DFT results

Q: What does RPBE give for ordered Mg<sub>0.5</sub>Zn<sub>0.5</sub>O (P3m1, #156)?
A: The total energy minus that of the Cm configuration in which 56% of pairs are unlike is 0.552 meV atom⁻¹.